Formula & Space group & Method & Remark & Net moment [μB/atom] \\
\hline
Ba2Sr6YbS9 & P-31m & r2SCAN+rVV10 & - & 0.00 \\
CsBaAu3 & Pmmn & r2SCAN & - & 0.00 \\
Na2Zr8N9 & R-3m, no. 166 & r2SCAN+rVV10 & - & 0.00 \\
SnMoO4 & P2_13, no. 198 & r2SCAN+U+rVV10 & - & 0.00 \\
MnGeO4 & P4/m, no. 83 & r2SCAN & - & 0.00 \\
Li2H4TeO6 & C2/m & r2SCAN+D4 & - & 0.00 \\
zinc indium sulfide (ZnIn2S4) & I-4, no. 82 & r2SCAN+rVV10 & - & 0.00 \\
GaAl2N3 & P61 & r2SCAN & - & 0.00 \\
SrZnAs2 & P2_1/m, no. 11 & r2SCAN+rVV10 & - & 0.00 \\
Pr3Nd2Ge3 & P6_3/mcm, no. 193 & r2SCAN & 4f moments left out; the magnetic order is undecided & 0.09 \\
Sc4SeS4 & C2/m, no. 12 & r2SCAN & - & 0.00 \\
Ni6Sn2Si & P-62m & r2SCAN & - & 0.00 \\
K2Zn21Se22 & P1, no. 1 & r2SCAN+rVV10 & - & 0.00 \\
Ag4TiSnS6 & P3, no. 143 & r2SCAN+rVV10 & - & 0.00 \\
Sm2YAu3Sb4 & Cc & r2SCAN & 4f moments left out & 0.00 \\
Ag3BiRu2(SO4)6 & C2, no. 5 & r2SCAN+U & - & 0.00 \\